DFT results

Within r2SCAN, cubic SrZn (Pm-3m, #221) is found to have a Sr 4d PDOS at EF (states/eV/Sr atom) of 0.77 and a Zn 3d PDOS at EF (states/eV/Zn atom) of 0.005.